First-principles data

LaY2AlO [P4/mmm] | r²SCAN | free-carrier plasma energy without interband screening 3.96 eV | lowest plasmon energy 8.80 eV | localised surface plasmon Q factor (−ε1/ε2) for 633 nm light 0.41 | total solar absorptance of an opaque surface 44 % | visible light transmittance of a 10 nm film 26 % | spectral width of the indefinite-permittivity range 0.00 eV
Co2FeNSn [P4/mmm] | r²SCAN | free-carrier plasma energy without interband screening 2.59 eV | minimum unscreened plasma energy over polarizations 2.31 eV | lowest plasmon energy 16.36 eV | total solar absorptance of an opaque surface 48 % | visible light transmittance of a 10 nm film 17 % | spectral width of the indefinite-permittivity range 0.00 eV
Bi2O4Pd [I4cm] | r²SCAN | free-carrier plasma energy without interband screening 1.60 eV | minimum unscreened plasma energy over polarizations 1.43 eV | lowest plasmon energy 0.67 eV | interband absorption edge 1.19 eV | width Δ(ħω) of the transparency band above the plasmon 0.51 eV | total solar absorptance of an opaque surface 79 %
Ga2IrRhSr [I-4m2] | r²SCAN | free-carrier plasma energy without interband screening 2.38 eV | minimum unscreened plasma energy over polarizations 2.17 eV | lowest plasmon energy 13.04 eV | localised surface plasmon Q factor (−ε1/ε2) for 633 nm light 0.25 | total solar absorptance of an opaque surface 42 % | visible light transmittance of a 10 nm film 29 %